DFT results

compound  symmetry  case  method  result
Ti3RhMn2  P4/mmm  -  DFT (PBEsol)  atomic volume 13.2 Å^3/atom
Ag2Ga2GeO6  C2/m  6 GPa  DFT-LDA  calculated direct band gap 1.122 eV
Zr3MoAu2  P4/mmm  cell parameters taken from Zr3MoRh2  TPSS  density of states within about 0.2 eV of the Fermi energy 0.896 states/eV per atom
WSCl4  P-1  -  r2SCAN+D3(BJ)  softest optical mode frequency at q = 0 (negative if unstable) 42.97 cm-1
Lu4P3Sb  Cmmm  -  PET-OMat-S (machine-learned potential)  softest optical mode frequency at q = 0 (negative if unstable) 66.87 cm-1
BeZn4SeTe4  Imm2  (001) in-plane biaxial strain of +1.5%, no out-of-plane cell relaxation  DFT (PBEsol)  strain-induced change in total energy 4.149 meV atom⁻¹; half-trace of the in-plane stress tensor (compression negative) 1.683 GPa
Mg6In2N  P4/mmm  -  HSE06 hybrid DFT  formation energy per atom -0.25 eV atom⁻¹
LuScSe2  P4/mmm  -  r2SCAN+rVV10  calculated bandgap 0.00 eV